First-principles data

Within PBEsol on HSE06 geometries, Si on the B site paired with the N vacancy (Si_B–V_N) in h-BN in P63/mmc, hexagonal (at the measured lattice, charge -1, spin 1/2, about C2 symmetry, nucleus: B with 3 N at 1.40 to 1.44 Å, 4.13 Å from the atom with the most spin, mean of 2 alike) is found to have an isotropic hyperfine parameter a for ¹¹B of 4.09 MHz, an axial part b of the boron-11 hyperfine tensor (where A∥ = a + 2b) of 0.98 MHz, a CQ(¹¹B) of 3.50 MHz and an atomic spin population (Voronoi partitioning) of 0.008 electrons.